Calculated properties

[rev-vdW-DF2] ordered Sn0.5Ge0.5Se0.25S0.25Te0.5 (Pm, No. 6), -3% biaxial strain parallel to (001): atomic volume = 26.4 A^3/atom
[r2SCAN] manganous sulfide (R-3m, No. 166) (remark: doubtful: it includes the strain energy of another functional's geometry): ΔE_f = -1.08 eV atom⁻¹ [expt.: MnS (cubic): formation enthalpy -214.2 kJ/mol (298 K)]
[PET-OMAD-S (machine-learned potential)] Al4NPAs2 (R3m): ΔE_f = -0.44 eV atom⁻¹
[r2SCAN] PdNaCsI2Br4 (I-4m2, No. 119), P = 1.5 GPa: volumetric change = -7.291 %
[PBE] 1T-niobium(IV) telluride (P-3m1, No. 164): electronic DOS g(E_F) = 0.644 states/eV per atom, mean Fermi speed = 4.682 10⁵ m/s
[PBE] Pt6TiSi2 (P-6), -3% biaxial strain in the (0001) plane, other dimensions held: density of electronic states g(E) within roughly 0.2 eV on either side of the Fermi level = 0.213 states/eV per atom, elastic strain energy = 43.93 meV atom⁻¹, average in-plane stress (tensile positive) = -16.68 GPa
[LDA] ZnPb3O4 (P4/mmm, No. 123): atomic volume = 16.1 A^3/atom
[PBEsol] MoW6 (Fmmm, No. 69): ΔE_f = 0.00 eV atom⁻¹